{"compound": "cotunnite-type BaF2", "method": "an optimally tuned hybrid (PBE-based)", "optimally tuned short-range exact-exchange fraction [%]": 42.3, "second central moment of the Wannier function used in the tuning procedure [Å²]": 0.86}